Calculated properties

As2S9 (R-3c) | r2SCAN+rVV10 | net magnetic moment: 0.0 μB per atom